DFT results

We ran HSE06@PBE on rhombohedral PbSnSSe (11-20) (R3m, rhombohedral) (6.4 Å thick film) and found that its electron affinity is 3.85 eV.